Computed values

## α-Ga$_{2}$O$_{3}$ [#167], copper incorporated on the gallium sublattice, defect conc. 1E20/cm³, zero charge, 2 unpaired e⁻
HSE06 (partly with r²SCAN force constants) + T-matrix and Boltzmann transport results
remark: the same calculation in r2SCAN missed its lab check; leaves out scattering by the defect's spin or reorientation
mean phonon-defect scattering rate τ⁻¹ at 1.5 THz from the force-constant perturbation V$_{K}$ alone: 0.13 ns⁻¹
mean phonon-defect scattering rate τ⁻¹ at 2 THz from the force-constant perturbation V$_{K}$ alone: 0.47 ns⁻¹
mean phonon-defect scattering rate τ⁻¹ at 3 THz from the force-constant perturbation V$_{K}$ alone: 2.9 ns⁻¹
mean phonon-defect scattering rate τ⁻¹ at 4 THz from the force-constant perturbation V$_{K}$ alone: 13 ns⁻¹
mean phonon-defect scattering rate τ⁻¹ at 6 THz from the force-constant perturbation V$_{K}$ alone: 13 ns⁻¹
mean phonon-defect scattering rate τ⁻¹ at 8 THz from the force-constant perturbation V$_{K}$ alone: 12 ns⁻¹

## InP [#216], ordered substitutional alloy with Mg occupying 1/8 of the In sites, F$\bar{4}$3m In$_{7}$MgP$_{8}$ cell, zero net charge, [111] tensile loading, transverse and shear stresses relaxed
r²SCAN results
dilatation at 15% applied strain in tension: 8.8 %
dilatation at 16.6% applied strain in tension: 10.1 %
dilatation at 17.5% applied strain in tension: 11.1 %
dilatation at 18.1% applied strain in tension: 11.7 %
dilatation at 18.8% applied strain in tension: 12.5 %
dilatation at 20% applied strain in tension: 14.4 %

## wurtzite ZnO [#186], palladium incorporated on the zinc sublattice, -1 charge state, S = 1/2, symmetry close to Cs
PBEsol on HSE06 geometries results
N↑ − N↓ summed over all O atoms: 0.32 electrons
N↑ − N↓ summed over all Pd atoms: 0.61 electrons
N↑ − N↓ summed over all Zn atoms: 0.06 electrons

## OH-terminated amorphous InGaZnO$_{4}$ (6.9 OH nm⁻²), band of the Ga-O stretch of O bonded to Ga and Si (mixed with the Si-O stretch of O bonded to Ga and Si; one mode per cell) at the reacting site before the step O-H* + O-SiH3* → (O)2SiH2* + H2 (earlier: SiH3(NiPr2) binds at O-H and loses NiPr2 as HNiPr2), lateral cell size 1.2 nm²
r²SCAN+rVV10 results
remark: such values missed their lab check in r2SCAN+rVV10; one small patch, and a learned potential made the glass
harmonic normal-mode frequency: 518 1/cm
harmonic frequency ω of the deuterated analog (D for H): 477 1/cm

## gaseous Cp, name: cyclopentadienyl radical
G0W0@ωB97X-D3(BJ)//ωB97X-D3(BJ) results
remark: not checked against measurements
BE of occupied level 13 (levels counted from the highest, degeneracies grouped): 26.9 eV

## parallel bilayer of GaSe-type AlS on GaS in AbbA AbbA stacking, stacking notation starts at the bottom, capitals mark anions, common in-plane lattice imposed on the layers
rev-vdW-DF2 results
remark: not checked against measurements
energy difference ΔE from the AbbA BccB stacking order: 60.94 meV per unit cell
interlayer gap Δz between the interfacial atomic planes: 3.728 angstrom
electrostatic potential jump from the vacuum below to the vacuum above: 10.9 mV

## hydroxylated alpha-phase Al$_{2}$O$_{3}$ (0001) with 15.3 × 10¹⁴ bridging OH groups per cm², C atom (in C9H24N3Zr; bonded to 3 H and N; one of 3 alike) of the adsorbed product of the step O-H* + Zr(NEtMe)4 → O-Zr(NEtMe)3* + HNEtMe, at a coverage of 0.73/nm²
PBEsol ΔSCF on r²SCAN+rVV10 geometries results
remark: its lab check passed, but had no case like this; the product may have lower forms
C 1s binding energy (referenced to the vacuum level of the adsorbate-free surface, calibrated to one measured line): 289.33 eV

## the reaction RuCl2(CO)3* → RuCl(CO)3* + Cl* on Ru/Si-terminated CsCl-type RuSi(110) precovered with 10.3 H per nm², 0.97 nm² cell
harmonic transition-state theory on RPBE//rev-vdW-DF2 results
remark: may be too fast, as any rise to the separated fragments isn't counted
log10(k$_{f}$/s⁻¹) at 200 °C: 11.2
log10(k$_{f}$/s⁻¹) at 300 °C: 11.5
log10(k$_{f}$/s⁻¹) at 400 °C: 11.8
decadic logarithm of the reactive sticking coefficient at 300 °C in the absence of blocking by the layer: -6.9

## α-cristobalite SiO2(101) with 4.9 single silanols per nm², etch step (*O)SiF(CH3)2 + HF(g) → *OH + SiF2(CH3)2(g) (HF breaking the last Si-O back bond), 1.63 nm² cell
r²SCAN+rVV10 results
barrier ZPE correction (referenced to the adsorbed initial state): -0.07 eV
ZPE correction to E$_{TS}$ (referenced to the separated reactants): 0.02 eV
zero-point energy term in the adsorption energy of the pre-reaction complex: 0.09 eV
zero-point vibrational energy (ZPVE) correction to the reaction energy, with reactants and products at infinite separation: 0.06 eV

## an N dangling bond (backed by two Si and one Ga) with Se in place of the N near the interface of Si3N4 on the polar faces of Al0.25Ga0.75N, 1.3 Å into the amorphous Si3N4 from interface 1, the metal face, (0001), of Al0.25Ga0.75N against Si3N4
TASK results
remark: one site in one model; shallow levels aren't counted; the defect moves or rebonds away from this site
equilibrium trap charge state with the Fermi level at E$_{v}$ of Al$_{0.25}$Ga$_{0.75}$N: 2 e
favored charge state under n-type-limit conditions, E$_{F}$ = E$_{C}$ of Al$_{0.25}$Ga$_{0.75}$N: 0.00 e

## tetragonal P4mm PbZr$_{0.5}$Ti$_{0.5}$O$_{3}$(001) ferroelectric capacitor with Pd(001) electrodes under short-circuit boundary conditions, 16 cation planes thick, ending in (Zr,Ti)O2 below and PbO above, ordered alloy, fcc Pd strained to fit the film, single domain
PBEsol on r²SCAN+rVV10 geometries results
remark: not checked against measurements; an interface reacted
energy per unit area for upward polarization relative to downward: -1.02 J/m2

## O_i defect in amorphous In-Ga-Zn oxide, cation ratio In:Ga:Zn = 2:1:2, at a site where it rests at charge 0 as a peroxide ion, with O bonded to Ga at 1.97 Å, In at 2.24 Å, and O bonded to Zn at 1.98 Å, Zn at 2.00 Å, Zn at 2.43 Å
HISS results
remark: a learned potential made the glass; not checked against measurements, and a related check on crystals missed; one site in one model; a lower form exists; includes a lasting rearrangement of the glass
(-2/0) defect level below the bottom of the conduction band: 1.29 eV
(-2/0) defect level above the top of the valence band: 1.85 eV

## (111)-oriented β-PbF$_{2}$ surface, reaction Pb(OCH3)* + F* + Si(CH3)3(OCH3)(g) → Pb(OCH3)2* + SiF(CH3)3(g) at a top Pb atom (originally bonded to 7 F), lateral cell area of 1.35 nm²
rev-vdW-DF2//r²SCAN+rVV10 results
remark: not checked against measurements; may include a rearrangement of the surface
reaction energy for uptake of the ligand: 0.10 eV

## surface reaction CH$_{3}$CCHCCH$_{2}$(ads) → CH$_{3}$CCHCCH(ads) + H(ads) on ScSi(010) with mixed Sc/Si termination (c < a < b)
harmonic transition-state theory on r²SCAN+rVV10//rev-vdW-DF2 results
remark: the same calculation in rev-vdW-DF2 missed its lab check on barriers
log10(k$_{f}$/s⁻¹) at 200 °C: 3.9
log10(k$_{f}$/s⁻¹) at 300 °C: 5.6
log10(k$_{f}$/s⁻¹) at 400 °C: 6.8
log10 of the reverse rate constant in s⁻¹ at 300 °C, per site at unit coverages: 5.6

## wurtzite GaN [#186], pair made of cadmium incorporated on the gallium sublattice and cadmium incorporated on the gallium sublattice, μ$_{tot}$(q = +1) = 3 μB, μ$_{tot}$(q = 0) = 2 μB
HISS results
remark: the spin is unsure; this method missed its lab check
(0/+1) defect level above the top of the valence band: 0.28 eV
(0/+1) defect level below the bottom of the conduction band: 3.78 eV

## β-Si$_{3}$N$_{4}$(0001) surface terminated with 6.0 NH$_{2}$ and 6.0 NH per nm², band of the rock of CH3 bonded to N (mixed with the antisymmetric N-C stretch of CH3 bonded to N; the 3rd highest in wavenumber of 3 such; 4 modes per cell) at the reacting site after the step N-H* + HfCp(NMe2)3 → N-Hf(C5H5)(NMe2)2* + HNMe2, lateral cell size 1.5 nm²
r²SCAN+rVV10 results
remark: not checked against measurements; the product may have lower forms
per-cell infrared absorption intensity for light polarized normal to the surface: 2.2 km/mol

## initially clean (100) surface of ZrN after 1.2 N per nm² have each been replaced by 2 O, lateral cell area of 0.84 nm²
r²SCAN+rVV10 results
no. of broken back bonds (whole cell): 0

## amorphous indium-zinc oxide (2:1 In:Zn), H atom (neighbours In at 1.90 Å (which has 3 O), In at 2.00 Å (5 O); nearest O at 2.80 and 2.85 Å) at an O vacancy holding one H (charge 0; as H on metal; the missing O was bonded to 3 In; nearest metals In at 1.8 Å, In at 2.3 Å, In at 2.3 Å, Zn at 3.1 Å and In at 3.5 Å)
r²SCAN results
remark: not checked against measurements; a learned potential made the glass; it may ionize in a larger cell; this form is never the stable one in HSE06
isotropic ¹H HFCC: 229 MHz
principal value of A(¹H) with the smallest magnitude: 225 MHz
¹H HFCC (intermediate-magnitude principal component): 225 MHz
¹H HFCC (largest-magnitude principal component): 237 MHz

## near-interface N_O in an a-SiO$_{2}$/a-InGaZnO$_{4}$ stack, layer: amorphous InGaZnO$_{4}$, distance from interface 1: 0.8 Å, bonded atoms: 1 Ga + 1 In + 1 Si
HSE06 results
remark: one site in one model
M$_{tot}$ (spin) for charge state +4: 1 μ_B
closest-neighbor bond length of the N atom, to O, charge state +4: 1.261 angstrom
IAO charge of the N atom, charge state +4: 0.14 e
largest local magnetic moment by Hirshfeld analysis, on N, charge state +4: 0.53 μ_B

## V$_{2}$AlC [#194], Li$_{\mathrm{i}}$ migration
optB86b-vdW on r²SCAN geometries results
remark: not checked against measurements; a structure wasn't relaxed in its final electronic state
activation energy for migration within the (001) plane: 0.67 eV
upper bound on the barrier to 3D long-range migration, E$_{m}$: 4.02 eV
solution energy at the highest saddle point, relative to bulk Li: 3.25 eV

## bixbyite In$_{2}$O$_{3}$, fluorine interstitial, μ$_{tot}$(q = 0) = 1 μB, μ$_{tot}$(q = -1) = 0 μB
DD-r²SCAN results
remark: such values missed their lab check
structural relaxation energy of the q = -1 state from the atomic positions of the q = 0 state: 1.75 eV

## CH$_{3}$NN* → CH$_{2}$NN* + H* on Pt(111)
harmonic transition-state theory on rev-vdW-DF2 results
remark: this method missed its lab check on barriers
log10(k$_{f}$/s⁻¹) at 200 °C: 2.2
log10(k$_{f}$/s⁻¹) at 300 °C: 4.0
log10(k$_{f}$/s⁻¹) at 400 °C: 5.2
log10 of the reverse rate constant in s⁻¹ at 300 °C, per site at unit coverages: 4.5

## zinc-blende ZnSe [F-43m], vacancy of Se, net spin 1 μB at charge +1 and 0 μB at charge 0
HSE06 results
remark: one charge is never the lowest (negative U); such energies were too low in their lab check
E$_{em}$^vert (e⁻ capture, initial q = +1): 0.24 eV
vertical optical ionization energy, hole to the valence band, initial charge state +1: 2.18 eV

## [Ru(C$_{2}$H$_{7}$NO)(OH)(H$_{2}$O)$_{4}$]⁺ in aqueous solution, octahedral, singlet, ligand bound by 1 amine N, protonated at alcohol O; ligand, in any protonation state: ethanolamine
ωB97M-V/SMD//B3LYP-D4 with no outer waters results
Wiberg bond order between ruthenium and the ligand's amine nitrogen: 0.43
WBI(Ru–OH): 0.41
lowest Wiberg index between ruthenium and an aqua ligand: 0.23
largest Ru–O(water) Wiberg bond index: 0.29